Calculated properties

GGA-PBEsol run on ordered Ta1.5Nb1.5Pb (Pmm2) finished: ΔEf = 0.15 eV/atom
GGA-PBE run on MoIr (P-6m2) finished: ΔEf = -0.21 eV/atom
LDA run on RbLaSn2O6 (I-42m) (remark: doubtful: it includes the strain energy of another functional's geometry) finished: ΔEf = -2.42 eV/atom
PET-OMAD-S (machine-learned potential) run on ordered In0.5Ga0.5N (P-6m2) finished: ΔEf = -0.01 eV/atom
WC run on BaCaTi2O6 (Cm) (remark: doubtful: it includes the strain energy of another functional's geometry) finished: ΔEf = -3.21 eV/atom
GGA-PBEsol run on rutile NiF2 (P4_2/mnm) finished: ΔEf = -1.64 eV/atom; vs experiment: formation enthalpy = -157.2 kcal/mol (298 K)
GGA-PBE run on ordered Si0.5Ge0.5 (P6_3/mmc) finished: ΔEf = 0.35 eV/atom
PET-OMat-S (machine-learned potential) run on InBP2 (P-4m2) finished: ΔEf = 0.05 eV/atom
GGA-PBEsol run on CoNiSi (P3m1) finished: ΔEf = -0.54 eV/atom
GGA-PBEsol run on W2CoNiSi2 (R-3m) finished: ΔEf = 0.12 eV/atom
MACE-MPA-0 (machine-learned potential) run on Sc2O2S (I4/mmm) finished: ΔEf = -2.99 eV/atom; vs experiment: Sc2O2S (hexagonal, P63/mmc): formation enthalpy = -1828 kJ/mol (298 K)
optB88-vdW run on ordered Sn0.25Ge0.375Si0.375 (Cm) (remark: doubtful: it includes the strain energy of another functional's geometry) finished: ΔEf = 0.11 eV/atom